Calculated properties

Q: What does LDA give for TaCoNi (Imma) (remark: doubtful: it includes the strain energy of another functional's geometry)?
A: The mixing enthalpy with respect to Fd-3m TaCo₂ and Fd-3m TaNi₂ is -27.21 meV/atom.